When a shorted capacitor of wurtzite Al0.67Sc0.33N (0001) between Ru(0001) electrodes (8 cation planes thick, ordered alloy with zigzag chains of the rarer cation, hcp Ru strained to fit the film, abrupt single-domain model, with 2/3 N added for each outermost cation at its top interface, polarized away from the top interface) is calculated with RPBE on r2SCAN+rVV10 geometries (remark: not checked against measurements; includes any change in the interface's reconstruction), the energy change from the stoichiometric interface (relative to N2 at 0 K, uncorrected) is 1.05 eV per N added.